crystal	system	theory	remark	core-level C 1s binding-energy shift (relative to C bonded to 3 H and C in gaseous tBuCOOH) [eV]
dehydrated amorphous SiO2 with strained, exposed Si sites and 1.4 free OH/nm²	C atom (in C5H9O2; bonded to 3 H and C; one of 3 alike) of reacted tBuCOOH (split into C5H9O2 (on Si) and H (on O)), coverage 0.69 × 10¹⁴ cm⁻²	PBEsol ΔSCF on r²SCAN+rVV10 geometries	not checked against measurements; one small patch, and a learned potential made the glass; the surface is metastable, as it has a lower form; other products may be lower	0.00